First-principles data

[a mean-field microkinetic model on optB88-vdW//rev-vdW-DF2 (worse than guessing on published processes)] thermal ALD of Ru on Ru(0001) from Ru(cymene)(tmm), then CH3CH2I, then H2, doses: 10 Pa for 2 s then 100 Pa for 10 s then 100 Pa for 10 s, with 5 s purges, cymene: p-cymene, tmm: trimethylenemethane (remark: this model missed its lab check; the model has no sink for the precursor's carbon, so any that stays limits growth; no growth of Ru, with solid C favoured; that may be false, as this functional puts deposition too far uphill; not yet steady): net GPC (Ru, 100 °C) = 0.049 atoms/nm², net GPC (Ru, 200 °C) = 0.0083 atoms/nm²
[a mean-field microkinetic model on r2SCAN+rVV10//rev-vdW-DF2 (worse than guessing on published processes)] thermal ALD of RuSi with Ru3(CO)12 as the first precursor and SiH3CH3 as the co-reactant on the Ru/Si-terminated (110) face of CsCl-structured RuSi, doses: 10 Pa for 2 s then 100 Pa for 10 s, with 5 s purges (remark: this model missed its lab check; growth from the precursor alone may be false; the model has no sink for the precursor's carbon, so any that stays limits growth; saturation is unsure, as dense layers rebuild the surface; no growth of RuSi, with solid C favoured; that may be false, as this functional puts deposition too far uphill; not yet steady): net GPC (Ru, 100 °C) = 0.11 atoms/nm², net GPC (Si, 100 °C) = 0.00 atoms/nm²